1. an O vacancy near the interface of Al2O3 on GaN(0001), 1.1 Å into the amorphous Al2O3 from interface 2, the N face, (000-1), of GaN against Al2O3, at a site bonded to 3 Al: HSE (remark: one site in one model; the defect moves or rebonds away from this site) net spin moment (charge state 0) 0.00 μB, shortest distance across the vacancy, Al-Al (charge state 0) 2.98 Å
2. free-standing 1T-PtSe$_{2}$ monolayer with P at the Se site: HSE (remark: such sites, shapes and spins missed their lab check) net spin moment (charge -1) 0.0 μB, distance from the P atom to its nearest neighbour, Pt (charge -1) 2.39 Å, Bader charge of the P atom (charge -1) 0.23 e